Simulation summary

When Hf4Nb3 intermetallic in Imm2, no. 44 is calculated with DFT (LDA), the density of states within about 0.2 eV of the Fermi energy is 1.319 states/eV per atom.

When the chromium osmium oxide CrOsO6 in P4/mbm, no. 127 is calculated with PET-OMat-S (machine-learned potential) (remark: without LO-TO splitting), the highest-frequency Γ mode without LO–TO splitting is 895 cm⁻¹.

We ran DFT (PBE) on the manganese molybdenum germanide MnMoGe2 in P21, no. 4 (+1% (001) biaxial strain) and found that its density of states within about 0.2 eV of the Fermi energy is 0.575 states/eV per atom, its spin polarisation near the Fermi level is 1.38 %, its largest atomic spin magnetic moment is 2.692 μ_B, its energy relative to the unstrained structure is 2.431 meV atom⁻¹ and its direction-averaged in-plane stress σip (positive for tension) is 2.740 GPa.

We ran DFT (PBEsol) on Mg3SeTe2 in I-4m2, no. 119 and found that its GH is 12.43 GPa, its VRH-averaged elastic modulus E is 33.74 GPa, its c11 is 60.63 GPa, its c12 is 24.56 GPa and its c13 is 34.59 GPa.